When Al6AsN5 (P31m) is calculated with DFT-HSE06, the calculated band gap is 3.97 eV. We ran DFT-HSE06 on Mg incorporated on the Ag sublattice (Mg_Ag) in Y2Pd5Ag (I4/mmm) (1 in every 4 substituted) (remark: doubtful) and found that its density of states within about 0.4 eV of the Fermi level is 0.137 states/eV per atom. When a (11-20)-oriented surface of ordered Ga0.75Al0.25As0.75Sb0.25 (R3m) (film thickness 8.2 Å) is calculated with DFT-HSE06, the surface energy is 0.60 J/m2. When La2ZnN2 (I4/mmm) is calculated with DFT-PBEsol, the density of states within about 0.4 eV of the Fermi level is 0.354 states/eV per atom. When ZrSHCl (R3m) is calculated with HSE06+D3(BJ), the calculated widest gap near the Fermi level is 3.013 eV and the calculated gap between filled and empty levels is 3.013 eV. When Ca2AuGa (P4/mmm) is calculated with DFT-PBEsol, the formation energy is -0.59 eV/atom. We ran DFT-HSE06 on KNaWO2F4 (P4/nmm) and found that its calculated widest gap near the Fermi level is 4.140 eV and its calculated gap between filled and empty levels is 4.140 eV. We ran DFT (LDA) on the (11-20) surface of YNiAl4Ge2 (R-3m) (10.2 Å film) and found that its density of states within about 0.2 eV of the Fermi level is 0.315 states/eV per atom.